Simulation summary

Mo(110) with O occupying threefold hollows at half-monolayer coverage, (2×1), band of the wag of NH2 bonded to Mo and N (one mode per cell) at the reacting site after the step N2H4 → NHNH2* + H* (N2H4 dissociates at a bond to H), simulation cell of 1.1 nm² | DFT-PBEsol (remark: not checked against measurements; the product may have lower forms) | out-of-plane IR intensity per cell: 10 km/mol
amorphous InGaZnO<sub>4</sub> with 6.9 OH/nm², band of the bend of OH bonded to Al and In (the lower in wavenumber of 2 such; one mode per cell) at the reacting site after the step O-AlCl2* + H2O → O-AlCl(OH)* + HCl (earlier: AlCl3 monomer binds at O-H and loses Cl as HCl), simulation cell of 1.2 nm² | rev-vdW-DF2 (remark: not checked against measurements; one small patch, and a learned potential made the glass; the product may have lower forms) | out-of-plane IR intensity per cell: 8.4 km/mol
hydroxylated α-Al2O3(0001), with 15.3 bridging OH per nm², band of the bend of OH bonded to two Al and Ru (the lower in wavenumber of 2 such; one mode per cell) at the reacting site after the step Ru(chd)(CO)3 → Ru(chd)(CO)2* + CO (chd = 1,3-cyclohexadiene), 1.4 nm² cell | rev-vdW-DF2 (remark: not checked against measurements; the product may have lower forms) | out-of-plane IR intensity per cell: 2.6 km/mol
amorphous SiO2 with 4.1 OH per nm², band of the torsion of OH bonded to Si (mixed with the motion of the slab's own bonds; skeletal bend at Si bonded to four O; the higher in wavenumber of 2 such; one mode per cell) at the reacting site after the step O-H* + SiMe3(OEt) → O-SiMe2(OEt)* + CH4, 1.5 nm² cell | DFT-PBEsol (remark: not checked against measurements; one small patch, and a learned potential made the glass; the product may have lower forms; less sure, as it couples to atoms that were held; rough, from few k-points) | IR intensity per cell summed over both in-plane directions: 370 km/mol
uncovered (111) face of iridium, band of the bend of IrH bonded to 9 Ir (the higher in wavenumber of 2 such; one mode per cell) at the reacting site before the step Me* + H* → CH4 (earlier: CH4 dissociates at a bond to H), simulation cell of 1.0 nm² | rev-vdW-DF2 (remark: not checked against measurements) | out-of-plane IR intensity per cell: 0.1 km/mol
hydroxylated monoclinic HfO2(-111), with 2.3 terminal OH and 2.3 bridging OH per nm², band of the bend of OH bonded to two Hf (mixed with the Hf-O stretch of OH bonded to two Hf; the 4th highest in wavenumber of 4 such; one mode per cell) at the reacting site after the step (O)2HfCl2* + H2O → (O)2HfCl(OH)* + HCl (earlier: HfCl4 binds at O-H and loses Cl as HCl, then the grafted group loses Cl as HCl to another O-H), 1.3 nm² cell | r2SCAN+rVV10 (remark: not checked against measurements; the product may have lower forms; less sure, as it couples to atoms that were held) | out-of-plane IR intensity per cell: 19 km/mol
Ru(0001), with a full layer of H in fcc hollows, band of the up-and-down vibration of H bonded to three Ru (16 modes per cell), 1.0 nm² cell | r2SCAN+rVV10 (remark: not checked against measurements) | out-of-plane IR intensity per cell: 2.3 km/mol
uncovered (111) face of rhodium, band of the bend of CH bonded to two C and Rh (the 5th highest in wavenumber of 6 such; 2 modes per cell) at the reacting site before the step C5H5* + H* → CpH (earlier: CpH dissociates at a bond to H), simulation cell of 1.0 nm² | r2SCAN+rVV10 (remark: not checked against measurements) | out-of-plane IR intensity per cell: 0.2 km/mol
one-third dissociated H<sub>2</sub>S monolayer on zinc-blende ZnS(110) (one molecule per surface Zn, fragments SH and H), band of the rock of CH3 bonded to Si (mixed with the antisymmetric Si-C stretch of CH3 bonded to Si; the 3rd highest in wavenumber of 3 such; 2 modes per cell) at the reacting site after the step S-H* + SiMe3(NMe2) → S-SiMe3* + HNMe2, simulation cell of 1.2 nm² | rev-vdW-DF2 (remark: not checked against measurements; the product may have lower forms) | out-of-plane IR intensity per cell: 0.2 km/mol
NH<sub>2</sub>/NH-terminated β-Si<sub>3</sub>N<sub>4</sub>(0001) (6.0 NH<sub>2</sub> nm⁻², 6.0 NH nm⁻²), band of the N-H stretch of weakly hydrogen-bonded NH bonded to two Si (one mode per cell) at the reacting site after the step N-H* + Hf(OMe)4 → N-Hf(OMe)3* + MeOH, simulation cell of 1.5 nm² | r2SCAN+rVV10 (remark: not checked against measurements; the product may have lower forms) | out-of-plane IR intensity per cell: 12 km/mol
clean 2×1-reconstructed Ge(001) surface, band of the scissor of PH2 bonded to Ge (one mode per cell) at the reacting site after the step PH3(g) → PH2* + H* (at the two atoms of one dimer (bare Ge and bare Ge)), simulation cell of 2.6 nm² | DFT-PBEsol (remark: not checked against measurements; the product may have lower forms; rough, from few k-points) | IR intensity per cell summed over both in-plane directions: 36 km/mol
Co(0001), with a full layer of H in fcc hollows, band of the in-plane vibration of H bonded to three Co (the 2nd highest in wavenumber of 4 such; 19 modes per cell), simulation cell of 0.8 nm² | rev-vdW-DF2 (remark: not checked against measurements) | out-of-plane IR intensity per cell: 0.0 km/mol
bare h-La<sub>2</sub>O<sub>3</sub>(0001), band of the Si-O stretch of O bonded to three La and Si (mixed with the symmetric N-C stretch of CH3 bonded to N; the higher in wavenumber of 2 such; one mode per cell) at the reacting site after the step SiMe3(NMe2) → SiMe3* + NMe2*, simulation cell of 1.2 nm² | DFT-PBEsol (remark: not checked against measurements; the product may have lower forms; rough, from few k-points) | IR intensity per cell summed over both in-plane directions: 10 km/mol
Si(100)-(2×1):H with one H bonded to each Si of every dimer, band of the C-C stretch of CH3 bonded to C (mixed with the symmetric N-C stretch of CH2 bonded to C and N; the 2nd highest in wavenumber of 3 such; one mode per cell) at the reacting site after the step Si-H* + Hf(NEt2)4 → Si-Hf(NEt2)3* + HNEt2, simulation cell of 1.2 nm² | DFT-PBEsol (remark: not checked against measurements; the product may have lower forms; rough, from few k-points) | IR intensity per cell summed over both in-plane directions: 86 km/mol
OH/H-terminated AlN(10-10) (one OH on each surface Al, one H on each surface N), band of the bend of OH bonded to Al and Mo (mixed with the bend of NH bonded to three Al; one mode per cell) at the reacting site after the step O-H* + MoO2Cl2 → O-MoO2Cl* + HCl, simulation cell of 0.9 nm² | DFT-PBEsol (remark: not checked against measurements; the product may have lower forms; rough, from few k-points) | IR intensity per cell summed over both in-plane directions: 340 km/mol
uncovered (111) face of aluminum, band of the bend of CH bonded to two C (the 6th highest in wavenumber of 6 such; 2 modes per cell) at the reacting site after the step RuCp2 → Ru(C5H5)* + C5H5*, simulation cell of 1.1 nm² | DFT-PBEsol (remark: not checked against measurements; the product may have lower forms) | out-of-plane IR intensity per cell: 36 km/mol